compound & case & method & remark & initial-state contribution to the Zn 1s binding energy shift from the average over Zn atoms in the defect-free film [eV] & Zn 1s binding energy shift in the initial-state approximation, relative to the same atom without the defect [eV] \\
\hline
a-Ga-Zn-O (cation ratio Ga:Zn = 1:5) & Zn atom (bonded to 5 O; 3.99 Å from the defect) at an O vacancy holding one H (charge +1; as H on metal; the missing O was bonded to 1 Ga and 2 Zn; nearest metals Zn at 1.7 Å, Zn at 1.9 Å, Ga at 2.4 Å, Zn at 2.8 Å and Zn at 2.8 Å) & DFT (r2SCAN) & not checked against measurements; a learned potential made the glass; without the cell's charged background, about 0.2 eV higher per unit of positive charge; with the core hole its sign may differ & 0.16 & 0.11 \\
a-In-Zn-O (cation ratio In:Zn = 1:2) & Zn atom (bonded to 5 O; 3.55 Å from the defect) at an O vacancy holding one H (charge +1; as H on metal; the missing O was bonded to 2 In and 2 Zn; nearest metals Zn at 1.9 Å, In at 2.1 Å, In at 2.2 Å, Zn at 2.7 Å and Zn at 3.4 Å) & DFT (r2SCAN) & not checked against measurements; a learned potential made the glass; includes a lasting rearrangement of the glass; without the cell's charged background, about 0.2 eV higher per unit of positive charge; with the core hole its sign may differ & -0.21 & 0.03 \\
amorphous In-Zn oxide (In:Zn = 1:5) & Zn atom (bonded to 4 O; 3.95 Å from the defect) at two interstitial H from a split H2 (charge 0; as one H on metal and a hydroxyl; the metals nearest to either H are Zn at 1.7 Å, Zn at 1.7 Å, Zn at 2.3 Å, Zn at 2.4 Å and Zn at 2.6 Å) & DFT (r2SCAN) & not checked against measurements; a learned potential made the glass; with the core hole its sign may differ & -0.02 & -0.07 \\
In-Ga-Zn oxide (amorphous, 1:4:1 metal atomic ratio) & Zn atom (neighbours O at 1.93, 1.98 and 2.00 Å; H at 1.70 Å; nearest metal Ga at 2.98 Å; 1.7 Å from the defect) at an O vacancy holding one H (charge -1; as H on metal; the missing O was bonded to 2 Ga and 1 Zn; nearest metals Ga at 1.3 Å, Ga at 1.7 Å, Zn at 2.1 Å, Ga at 3.0 Å and Ga at 3.5 Å) & DFT (r2SCAN) & not checked against measurements; a learned potential made the glass; metals trap two of the electrons, and in HSE06 such forms are almost never as stable as charge +1; without the cell's charged background, about 0.2 eV higher per unit of positive charge; with the core hole its sign may differ & 0.48 & 0.79 \\
In-Ga-Zn oxide (amorphous, 1:3:6 metal atomic ratio) & Zn atom (bonded to 3 O; to 4 O without the defect; 3.70 Å from the defect) at an O vacancy (charge 0; the missing O was bonded to 2 Ga and 1 Zn; nearest metals Ga at 1.5 Å, Ga at 1.6 Å, Zn at 2.4 Å, Ga at 3.3 Å and Zn at 3.5 Å) & DFT (r2SCAN) & not checked against measurements; a learned potential made the glass; with the core hole its sign may differ & 0.65 & 0.49 \\
a-Ga-Zn-O (cation ratio Ga:Zn = 2:1) & Zn atom (with a share of the trapped electrons; neighbours O at 1.98, 2.05 and 2.15 Å; nearest metal Zn at 2.45 Å; 4.13 Å from the defect) at interstitial H (charge -1; as a hydroxyl; nearest metals Zn at 2.3 Å, Ga at 2.4 Å, Ga at 2.5 Å, Zn at 2.6 Å and Ga at 3.3 Å) & DFT (r2SCAN) & not checked against measurements; a learned potential made the glass; it may ionize in a larger cell; metals trap two of the electrons; without the cell's charged background, about 0.2 eV higher per unit of positive charge; with the core hole its sign may differ & 0.40 & -0.31 \\
In-Ga-Zn oxide (amorphous, 2:1:3 metal atomic ratio) & Zn atom (bonded to 4 O; 3.61 Å from the defect) at an O vacancy holding one H (charge +1; as H on metal; the missing O was bonded to 2 In and 2 Zn; nearest metals Zn at 2.0 Å, In at 2.3 Å, In at 2.3 Å, Zn at 3.0 Å and Zn at 3.1 Å) & DFT (r2SCAN) & not checked against measurements; a learned potential made the glass; without the cell's charged background, about 0.2 eV higher per unit of positive charge; with the core hole its sign may differ & 0.12 & 0.20 \\
amorphous In-Ga-Zn oxide (In:Ga:Zn = 5:1:3) & Zn atom (bonded to 5 O; 2.53 Å from the defect) at interstitial H (charge -1; as H on metal; nearest metals In at 1.8 Å, In at 2.0 Å, Zn at 2.5 Å, Zn at 2.7 Å and In at 2.9 Å) & DFT (r2SCAN) & not checked against measurements; a learned potential made the glass; usually not the lowest form at this charge; without the cell's charged background, about 0.2 eV higher per unit of positive charge; with the core hole its sign may differ & 0.11 & 0.13 \\
a-In-Zn-O (cation ratio In:Zn = 2:1) & Zn atom (bonded to 4 O; 3.42 Å from the defect) at interstitial H (charge +1; as a hydroxyl; nearest metals Zn at 2.4 Å, Zn at 2.5 Å, In at 2.6 Å, Zn at 2.6 Å and Zn at 3.0 Å) & DFT (r2SCAN) & not checked against measurements; a learned potential made the glass; without the cell's charged background, about 0.2 eV higher per unit of positive charge; with the core hole its sign may differ & -0.39 & -0.01 \\
amorphous Ga-Zn oxide (Ga:Zn = 1:1) & Zn atom (bonded to 4 O; 3.34 Å from the defect) at an O vacancy holding one H (charge +1; as H on metal; the missing O was bonded to 2 Ga and 1 Zn; nearest metals Zn at 1.9 Å, Ga at 2.0 Å, Ga at 3.1 Å, Zn at 3.3 Å and Zn at 3.5 Å) & DFT (r2SCAN) & not checked against measurements; a learned potential made the glass; without the cell's charged background, about 0.2 eV higher per unit of positive charge; with the core hole its sign may differ & -0.18 & 0.20 \\
amorphous In-Ga-Zn oxide (In:Ga:Zn = 5:1:6) & Zn atom (bonded to 4 O; 3.37 Å from the defect) at an O vacancy holding one H (charge +1; as H on metal; the missing O was bonded to 3 In and 1 Ga; nearest metals Ga at 1.7 Å, In at 2.4 Å, In at 2.4 Å, In at 2.8 Å and Zn at 3.5 Å) & DFT (r2SCAN) & not checked against measurements; a learned potential made the glass; without the cell's charged background, about 0.2 eV higher per unit of positive charge; with the core hole its sign may differ & -0.37 & 0.00 \\
a-In-Zn-O (cation ratio In:Zn = 1:3) & Zn atom (bonded to 4 O; 3.83 Å from the defect) at an O vacancy (charge +2; the missing O was bonded to 2 In and 1 Zn; nearest metals In at 2.4 Å, In at 2.4 Å, Zn at 2.7 Å, Zn at 3.0 Å and Zn at 3.4 Å) & DFT (r2SCAN) & not checked against measurements; a learned potential made the glass; without the cell's charged background, about 0.2 eV higher per unit of positive charge; with the core hole its sign may differ & -0.10 & -0.17 \\
a-In-Zn-O (cation ratio In:Zn = 5:1) & Zn atom (bonded to 4 O; 3.87 Å from the defect) at interstitial H (charge -1; as H on metal; nearest metals In at 1.9 Å, In at 2.0 Å, In at 2.8 Å, Zn at 3.0 Å and In at 3.2 Å) & DFT (r2SCAN) & not checked against measurements; a learned potential made the glass; usually not the lowest form at this charge; includes a lasting rearrangement of the glass; without the cell's charged background, about 0.2 eV higher per unit of positive charge; with the core hole its sign may differ & -0.28 & 0.00 \\